Calculated properties

Task: estimate the PBEsol+DMFT result for ZrTaCrC (space group P-6m2).
Answer: largest lasting moment of a d shell in the paramagnet 0.658 μB, largest instantaneous moment of a d shell 2.067 μB and mass enhancement of the quasiparticles 1.278